Computed values

crystal  case  functional  remark  result
defect complex of an oxygen vacancy and an added sulfur atom near the a-Al₂O₃/a-InGa₃Zn₂O₈ heterointerface  d_int = 0.7 Å (in a-Al₂O₃, from interface #1)  hybrid DFT (HSE06)  one site in one model; includes a wider rearrangement of the stack; an unsure charge correction; its depth differs with its charge; this method missed its lab check  transition level above valence band of amorphous InGa3Zn2O8 (+3/+2) 1.18 eV
W_Ga defect near the interface between amorphous HfO₂ and the amorphous InGa₃Zn₂O₈ beneath it  d_int = 1.5 Å (in a-InGa₃Zn₂O₈, from interface #1)  HISS  one site in one model; one charge is only metastable; the glass itself may hold the carrier; includes a wider rearrangement of the stack; the same calculation in HSE06 missed its lab check  transition level above valence band of amorphous InGa3Zn2O8 (+2/0) 4.60 eV